Simulation summary

AlBaCu<sub>2</sub>Ga<sub>2</sub> (Cmcm) by DFT (r2SCAN) -> bulk modulus B<sub>0</sub> 77 GPa
ordered MnGa<sub>0.5</sub>Al<sub>0.5</sub> (Pmmm) by DFT (r2SCAN) -> largest local spin moment inside an integration sphere 3.31 Bohr magnetons
Ce<sub>2</sub>Se<sub>5</sub>Zr (Pnma) by DFT (r2SCAN) -> fully spin-polarised energy range at the top of the valence band 0.36 eV, energy of the other spin channel's band edge above the conduction band minimum 0.27 eV
CuGaPd (C2/m) by DFT (r2SCAN) -> perceptual lightness L* 80, CIELAB a* 0.00, CIELAB b* (+ yellow, − blue) 10, CIE 1976 a,b chroma 10
BCsSe<sub>2</sub> (C2/c) by r2SCAN+rVV10 -> calculated smallest valence-to-conduction band separation at the same k-point 2.98 eV
La2Y3In4 (P21/c) by DFT (r2SCAN) -> La 5d partial density of states at the Fermi level per eV per La atom 0.70, La 4f partial density of states at the Fermi level per eV per La atom 0.070, Y 4d partial density of states at the Fermi level per eV per Y atom 0.60, In 5s partial density of states at the Fermi level per eV per In atom 0.011, In 5p partial density of states at the Fermi level per eV per In atom 0.50
Cu<sub>2</sub>La<sub>3</sub>O<sub>8</sub>Yb (P4mm) by DFT (r2SCAN) -> in-plane (ab) hole effective mass 0.37 mₑ
Cu3Au7 (C2/m) by DFT (r2SCAN) -> calculated E<sub>gap</sub> with SO coupling 0.00 eV
Al<sub>3</sub>Fe<sub>5</sub> (Cmmm) by DFT (r2SCAN) -> DOS at E<sub>F</sub> 0.66 per eV per atom
Mg<sub>2</sub>Sc<sub>7</sub> (P-31m) by DFT (r2SCAN) -> optical dielectric constant (real part, 633 nm) -4.5, ε″(633 nm) 15
Ba<sub>2</sub>IrPtZn<sub>6</sub> (Fm-3m) by DFT (r2SCAN) -> average volume per atom 23.2 A^3/atom
BaBr<sub>9</sub>Cs<sub>3</sub>Pb<sub>2</sub> (P-3m1) by r2SCAN+rVV10 shifted to the HSE06 gap -> ordinary refractive index at 589 nm 1.93, index of refraction for c-polarized light (589 nm) 1.94